Simulation summary

ScHfRhPt intermetallic (F-43m) was studied in r2SCAN, where its volume-specific absorption cross-section σ_abs/V of a small sphere in H₂O (400–700 nm) equals 25 μm²/μm³ and its volume-specific absorption cross-section σ_abs/V of a small sphere in H₂O (700–1350 nm) equals 5.9 μm²/μm³.